Simulation summary

When Mg2Ni2PtZn5 in P4/mbm is calculated with DFT-r2SCAN, the average QTAIM charge of Mg is 1.59 e, the average QTAIM charge of Ni is -0.87 e, the average QTAIM charge of Pt is -1.15 e and the average QTAIM charge of Zn is -0.06 e. We ran DFT-HSE06 on KAuTe in Pmma and found that its calculated bandgap is 1.25 eV.